Simulation summary

HSE06 on r2SCAN geometries run on AlSb (F4̄3m), recoil event initiated on the aluminum sublattice, single 13.1 eV recoil event, 4 Sb nearest neighbours, 144-atom supercell at 0 K, initial velocity ~3° from [111] and 3° from the vector to one of those neighbours, aimed to miss the Sb atom 2.7 Å ahead by 0.1 Å (remark: not checked against measurements) finished: total formation energy of the relaxed residual defects = 4.94 eV
HSE06 on r2SCAN geometries run on InGaAs2, recoiling As atom, CuAu-ordered zinc blende structure, bonded to 2 Ga and 2 In, 144-atom cell at 0 K, kicked about 3° off [1-11], 5° from pointing at a bonded neighbour, on a line that passes 0.2 Å from the Ga atom 2.5 Å ahead, one trajectory after a recoil of 9.95 eV (remark: not checked against measurements) finished: total formation energy of the relaxed residual defects = 4.89 eV
RPBE on r2SCAN geometries run on WSe2, recoiling Se atom, 2H polytype, bonded to 3 W, 150-atom cell at 0 K, at r2SCAN+rVV10's lattice, kicked along [-1 0.04 0.96 0.42], 4° from pointing at a bonded neighbour, on a line that passes 0.2 Å from the W atom 2.5 Å ahead, one trajectory after a recoil of 35.7 eV (remark: not checked against measurements) finished: total formation energy of the relaxed residual defects = 9.01 eV
PBEsol on r2SCAN geometries run on Sb₂Te₃, recoil event initiated on the tellurium sublattice, tetradymite structure, PKA bonded to 6 Sb, 140-atom supercell at 0 K, r2SCAN+rVV10 lattice, recoil about 3° off a bond axis, pointing toward that neighbour, 3° from the nearest bond direction, 132° from the c axis, impact parameter 0.2 Å with the Sb atom 3.2 Å ahead, single trajectory at 9.09 eV recoil energy (remark: not checked against measurements) finished: total formation energy of the relaxed residual defects = 0.99 eV
HSE06 on r2SCAN geometries run on MgO (Fm3̄m), recoil event initiated on the oxygen sublattice, E_PKA = 81 eV, one run, T = 0 K, 184 atoms, CN = 6 (Mg), initial velocity along [0.63 1 -0.58], 40° off the PKA→bonded neighbor vector, impact parameter b = 0.9 Å to Mg 3.5 Å ahead (remark: not checked against measurements) finished: total formation energy of the relaxed residual defects = 9.72 eV
PBEsol on r2SCAN geometries run on BN, recoiling N atom, hexagonal BN structure, bonded to 3 B, 192-atom cell at 0 K, at r2SCAN+rVV10's lattice, kicked about 3° off [10-10], 57° from pointing at a bonded neighbour, on a line that passes 0.1 Å from the B atom 2.9 Å ahead, one trajectory after a recoil of 32.6 eV (remark: not checked against measurements) finished: total formation energy of the relaxed residual defects = 9.43 eV
RPBE on r2SCAN geometries run on AlF₃, recoil event initiated on the fluorine sublattice, α-AlF₃, 2-fold coordinated by Al, 176-atom supercell at 0 K, recoil along [-0.81 -0.19 1 0.1], 79° from the nearest bond direction, impact parameter 0.8 Å to the F atom 3.3 Å ahead, single trajectory at 35.7 eV recoil energy (remark: not checked against measurements; may depend on the cell's size, as an interstitial ended nearer an image of its vacancy) finished: total formation energy of the relaxed residual defects = 5.53 eV
r2SCAN meta-GGA run on Si₂N₂O, recoil event initiated on the silicon sublattice, sinoite structure, c < b < a, PKA with 3 N and 1 O nearest neighbours, 200 atoms at 0 K, launch direction [0.15 0.22 -1] lying 48° from the nearest bond, closest pass 0.8 Å to the N atom 3.1 Å ahead, a single trajectory at a recoil energy of 61.6 eV (remark: not checked against measurements) finished: total formation energy of the relaxed residual defects = 6.67 eV
HSE06 on r2SCAN geometries run on Si₃N₄, recoil event initiated on the nitrogen sublattice, β-Si₃N₄, 3-fold-axis site, 3-coordinated (Si), 182 atoms at 0 K, PKA driven about 3° off a bond line toward the neighbour on it, 3° from the nearest bond, 87° from [0001], 0.1 Å impact parameter on the Si atom 1.7 Å ahead, single MD trajectory, ER = 51.4 eV (remark: not checked against measurements) finished: total formation energy of the relaxed residual defects = 6.08 eV
r2SCAN meta-GGA run on MoS₂, recoil event initiated on the molybdenum sublattice, polytype 2H, knock-on atom with 6 bonds to S, 150-atom box at 0 K, r2SCAN+rVV10 cell parameters, knock-on direction roughly 3° from [1̄010] and 38° away from heading toward a bonded neighbor, S atom 1.9 Å ahead lying 1.5 Å off the launch axis, initial kinetic energy 42.8 eV, one simulation (remark: not checked against measurements; run without spin, though a magnetic state lies lower) finished: total formation energy of the relaxed residual defects = 9.20 eV
r2SCAN molecular dynamics run on SiC (P6₃mc), recoil event initiated on the carbon sublattice, primary knock-on atom with 4 bonds to Si on one of the crystallographically distinct 4H sites, supercell of 192 atoms at 0 K, launched away from one bonding partner roughly 3° off their axis, 68° from the direction to a bonded atom and 112° from the c axis, along a line missing the silicon atom 3.2 Å ahead by 1.6 Å (remark: not checked against measurements) finished: stored defect energy after relaxation (22.6 eV PKA) = 11.87 eV, stored defect energy after relaxation (24.8 eV PKA) = 11.69 eV